the gas-phase ion-pair formation e⁻ + CdS → Cd⁺ + S⁻ + e⁻ by PBE0-D3(BJ)//ωB97X-D3(BJ) (remark: not checked against measurements) => thermodynamic threshold energy at 0 K 7.77 eV
HfO2:Nd (Pca2₁, 6.25% cation-site substitution, 1.56% of O sites vacant for charge balance), stress-free, one quasi-random Hf30Nd2O63 cell by HSE06 (remark: not checked against measurements; 4f levels left out) => theoretical VBM–CBM gap (counting any defect levels) 5.00 eV
gas-phase reaction AsMe3 → AsMe2 + Me by a collision-limit estimate on CCSD(T)//PBE0-D3(BJ) (remark: not checked against measurements) => upper-limit estimate of log10(k∞ / s⁻¹) at T = 200 °C -11.1, upper-limit estimate of log10(k∞ / s⁻¹) at T = 300 °C -5.9, upper-limit estimate of log10(k∞ / s⁻¹) at T = 400 °C -2.3
gas-phase ion-pair formation e⁻ + As(NMe2) → As⁻ + NMe2⁺ + e⁻ by CCSD(T)//ωB97X-D3(BJ) (remark: not checked against measurements; a ground state's spin is unsure; the ion is taken intact, though it has a lower isomer) => thermodynamic threshold energy at 0 K 10.33 eV